First-principles data

We ran PET-OMat-S (machine-learned potential) on wurtzite BeSe [P63mc] (+4.5% shear strain between [1-100] and [11-20]) and found that its E(ε) − E(0) is 5.959 meV per atom and its stress in shear is 2.427 GPa. We ran r²SCAN on ZrTiO4 [C2] (+1.5% biaxial strain in the (001) plane) and found that its E(ε) − E(0) is 3.768 meV per atom and its mean in-plane stress σ_∥ (positive = tensile) is 3.087 GPa. When HgSb2Se2Cl2 [C2/m, no. 12] (under biaxial strain of +2.4% in the (001) plane, other dimensions fixed) is calculated with PET-OMAD-S+D3(BJ) (machine-learned potential), the E(ε) − E(0) is 6.672 meV per atom and the mean in-plane stress σ_∥ (positive = tensile) is 1.628 GPa. We ran r²SCAN on Li5PS [P4/mmm, no. 123] (+1.6% axial strain in the [001] direction) and found that its E(ε) − E(0) is 0.699 meV per atom and its σ (uniaxial, tension positive) is 0.995 GPa. When KRhSe2 [R3m, no. 160] (+3% (0001) biaxial strain) is calculated with rev-vdW-DF2, the E(ε) − E(0) is 15.33 meV per atom and the mean in-plane stress σ_∥ (positive = tensile) is 3.371 GPa. We ran PBEsol on CsKWO2F4 [Cm, no. 8] (under biaxial strain of +3% in the (001) plane, other dimensions fixed) and found that its E(ε) − E(0) is 3.918 meV per atom and its mean in-plane stress σ_∥ (positive = tensile) is 1.024 GPa. We ran r²SCAN on ordered Sn0.125Si0.875 [Cm, no. 8] (under biaxial strain of +1.6% in the (001) plane, other dimensions fixed) and found that its E(ε) − E(0) is 7.135 meV per atom and its mean in-plane stress σ_∥ (positive = tensile) is 3.176 GPa. When ferroelectric LiNbO3 [R3c] (+1% biaxial strain in the (0001) plane, other dimensions held) is calculated with PBEsol, the E(ε) − E(0) is 1.282 meV per atom and the mean in-plane stress σ_∥ (positive = tensile) is 2.496 GPa. We ran PBEsol on Be2Mg2Se3Te [R3m] (-1% uniaxial strain along [1-100]) and found that its E(ε) − E(0) is 0.462 meV per atom and its σ (uniaxial, tension positive) is -0.651 GPa. When alpha-PbO2-type GeO2 (+5.4% shear deformation between [001] and [010]) is calculated with r²SCAN, the E(ε) − E(0) is 11.57 meV per atom and the stress in shear is 7.486 GPa. We ran MACE-MPA-0 (machine-learned potential) on Al2ZrO5 [Cmcm, no. 63] (-0.5% (001) biaxial strain) and found that its E(ε) − E(0) is 0.506 meV per atom and its mean in-plane stress σ_∥ (positive = tensile) is -1.410 GPa. We ran PBEsol on Sc2ZnSnO6 [R3, no. 146] (-1% axial strain in the [0001] direction) and found that its E(ε) − E(0) is 0.633 meV per atom and its σ (uniaxial, tension positive) is -1.747 GPa. We ran rMS-RPBEl on Mg2CdZnO4 [P-4m2, no. 115] (+3% (001) biaxial strain) and found that its E(ε) − E(0) is 4.954 meV per atom and its mean in-plane stress σ_∥ (positive = tensile) is 1.907 GPa. We ran PET-OMAD-S+D3(BJ) (machine-learned potential) on Cu2ZnSnS3Se [P1] (+2% uniaxial strain along [010]) and found that its E(ε) − E(0) is 1.029 meV per atom and its σ (uniaxial, tension positive) is 0.874 GPa. When GaAl4P2As3 [I-4m2] (+1.5% uniaxial strain along [110], other dimensions held) is calculated with PET-OMat-S (machine-learned potential), the E(ε) − E(0) is 1.782 meV per atom and the σ (uniaxial, tension positive) is 1.666 GPa. We ran PET-MAD-S 1.6 (machine-learned potential) on Mg3ZnO4 [P4/mmm] (-4.5% uniaxial strain along [100]) and found that its E(ε) − E(0) is 19.95 meV per atom and its σ (uniaxial, tension positive) is -15.73 GPa. We ran PET-OMat-S (machine-learned potential) on MnFe2 [Cmcm, no. 63] (+1.2% (100) biaxial strain) and found that its E(ε) − E(0) is 3.396 meV per atom and its mean in-plane stress σ_∥ (positive = tensile) is 3.907 GPa. We ran SevenNet-0 (machine-learned potential) on CuGeF6 [P-1, no. 2] (-0.5% (001) biaxial strain) and found that its E(ε) − E(0) is 0.069 meV per atom and its mean in-plane stress σ_∥ (positive = tensile) is -0.175 GPa. We ran PET-MAD-S 1.6 (machine-learned potential) on ordered Ga0.25Al0.75N [R-3m, no. 166] (-3% (0001) biaxial strain) and found that its E(ε) − E(0) is 33.49 meV per atom and its mean in-plane stress σ_∥ (positive = tensile) is -22.37 GPa. We ran AM05 on B1 ZnO (-0.75% (110) biaxial strain) and found that its E(ε) − E(0) is 0.979 meV per atom and its mean in-plane stress σ_∥ (positive = tensile) is -2.179 GPa. When α-WSnO4 (+1.5% (100) biaxial strain) is calculated with PET-OMAD-S (machine-learned potential), the E(ε) − E(0) is 3.049 meV per atom and the mean in-plane stress σ_∥ (positive = tensile) is 2.381 GPa. We ran PET-OMat-S (machine-learned potential) on CsYIn2I4Br2 [P1, no. 1] (+1% axial strain in the [001] direction) and found that its E(ε) − E(0) is 0.079 meV per atom and its σ (uniaxial, tension positive) is 0.057 GPa. We ran r²SCAN+rVV10 on Ta2O5 [Pmmn, no. 59] (under biaxial strain of +1.6% in the (100) plane, other dimensions fixed) and found that its E(ε) − E(0) is 10.43 meV per atom and its mean in-plane stress σ_∥ (positive = tensile) is 7.179 GPa. When BeMgZn2S4 [P-42m] (-1.5% biaxial strain in the (100) plane, other dimensions held) is calculated with PBEsol, the E(ε) − E(0) is 4.461 meV per atom and the mean in-plane stress σ_∥ (positive = tensile) is -2.641 GPa. When B2NP [P-4m2, no. 115] (under biaxial strain of +2% in the (001) plane, other dimensions fixed) is calculated with PET-OMat-S (machine-learned potential), the E(ε) − E(0) is 11.52 meV per atom and the mean in-plane stress σ_∥ (positive = tensile) is 10.12 GPa. When BeCd2O3 [Imm2, no. 44] (-0.8% (001) biaxial strain) is calculated with MACE-MPA-0+D3(BJ) (machine-learned potential), the E(ε) − E(0) is 0.579 meV per atom and the mean in-plane stress σ_∥ (positive = tensile) is -0.942 GPa. We ran revTPSS on MgSe [R3m, no. 160] (+1% axial strain in the [1-100] direction) and found that its E(ε) − E(0) is 0.359 meV per atom and its σ (uniaxial, tension positive) is 0.441 GPa. We ran r²SCAN on Ag2Zn [I4/mmm, no. 139] (-1.2% (100) biaxial strain) (remark: doubtful) and found that its E(ε) − E(0) is 1.767 meV per atom. We ran r²SCAN+SOC on Au [Fm-3m] (+1.5% uniaxial strain along [001]) (remark: doubtful: the k-mesh, or the interpolation on it, may be too coarse) and found that its E(ε) − E(0) is -0.378 meV per atom and its σ (uniaxial, tension positive) is 0.186 GPa. We ran PET-OMat-S (machine-learned potential) on Cr3WSb8 [P422, no. 89] (under biaxial strain of -3.6% in the (110) plane, other dimensions fixed) and found that its E(ε) − E(0) is 46.31 meV per atom and its mean in-plane stress σ_∥ (positive = tensile) is -10.24 GPa. When BNbO4 [F-43m, no. 216] (-1% (001) biaxial strain) is calculated with r²SCAN, the E(ε) − E(0) is 1.389 meV per atom and the mean in-plane stress σ_∥ (positive = tensile) is -1.218 GPa. We ran PBEsol on AlBP2 [P-4m2, no. 115] (uniaxially strained by -1.5% along [110], zero transverse strain) and found that its E(ε) − E(0) is 2.087 meV per atom and its σ (uniaxial, tension positive) is -2.614 GPa.